| Formula | System | Method | Remark | Initial-state O 1s binding-energy shift from the perfect crystal (one atom 3.2 Å from the defect's centre) [eV] | Initial-state O 1s binding-energy shift from the perfect crystal (one atom 3.3 Å from the defect's centre) [eV] | Initial-state O 1s binding-energy shift from the perfect crystal (mean over 2 atoms 3.4 Å from the defect's centre, the lower in value of 2 sorts there) [eV] | Initial-state O 1s binding-energy shift from the perfect crystal (one atom 3.4 Å from the defect's centre, the higher in value of 2 sorts there) [eV] | Initial-state O 1s binding-energy shift from the perfect crystal (one atom 4.2 Å from the defect's centre) [eV] |
|---|---|---|---|---|---|---|---|---|
| baddeleyite-type HfO2 | C–Ti defect pair (C_O–Ti_Hf), charge +2, on the O site with 3 Hf at 2.04 to 2.14 Å | r2SCAN | such values missed their lab check | 0.33 | 0.47 | 0.41 | 0.51 | 0.70 |